Compound & Space group & Method & Remark & net spin moment [μ_B/atom] \\
\hline
SrMnBr$_4$ & P2/m, #10 & r2SCAN+U+rVV10 & - & 0.0 \\
UHfZr$_2$N$_4$ & R3m, #160 & r2SCAN meta-GGA & the magnetic order is undecided & 0.3 \\
LaMoN$_3$ & R3c, #161 & r2SCAN meta-GGA & - & 0.0 \\
NaSrHg$_2$ & Fm$\bar{3}$m, #225 & DFT (PBEsol) & - & 0.0 \\
alpha-GeTe & R3m & optB86b-vdW & - & 0.0 \\
Ti$_2$TaH$_2$ & I4/mmm, #139 & r2SCAN meta-GGA & - & 0.0 \\
Sr$_6$PdCd$_2$ & P$\bar{6}$2m, #189 & DFT (PBEsol) & - & 0.0 \\
lithium zinc arsenide (LiZnAs) & P4/nmm, #129 & r2SCAN meta-GGA & - & 0.0 \\
NaAuZn$_2$ & Fm$\bar{3}$m, #225 & r2SCAN meta-GGA & - & 0.0 \\
sodium cuprate(III) (NaCuO$_2$) & C2/m, #12 & HSE06 hybrid DFT & - & 0.0 \\
MgGaCl$_3$ & R3c, #161 & r2SCAN+rVV10 & - & 0.0 \\
TlBS$_2$ & R$\bar{3}$m, #166 & r2SCAN+rVV10 & - & 0.0 \\